Compound, System, Functional, Remark, Result
"Si(100)-(2×1) with coadsorbed OH and H (one pair per dimer, all OH along one edge of the dimer row)", "those unreacted Si-H bonds that were held in place (4 per cell) around the step O-H* + Hf(NEtMe)4 → O-Hf(NEtMe)3* + HNEtMe, 1.2 nm² cell", finite-field PBEsol, not checked against measurements; the product may have lower forms; each bond is taken as a local mode, "summed infrared intensity of their stretches (after the step, field normal to the surface) 50 km/mol"
"hydroxylated α-Al2O3(0001), with 15.3 bridging OH per nm²", "those unreacted O-H bonds that were held in place (18 per cell) around the step O-H* + SiH2Cl2 → O-SiH2Cl* + HCl, 1.4 nm² cell", finite-field PBEsol, not checked against measurements; the product may have lower forms; each bond is taken as a local mode, "summed infrared intensity of their stretches (after the step, field normal to the surface) 100 km/mol"
a-InGaZnO4 terminated by OH at an areal density of 6.9 nm⁻², "those unreacted O-H bonds that were held in place (5 per cell) around the step O-H* + O-HfCl3* → (O)2HfCl2* + HCl (earlier: HfCl4 binds at O-H and loses Cl as HCl), 1.2 nm² cell", finite-field PBEsol, "not checked against measurements; one small patch, and a learned potential made the glass; each bond is taken as a local mode", "summed infrared intensity of their stretches (before the step, field normal to the surface) 99 km/mol"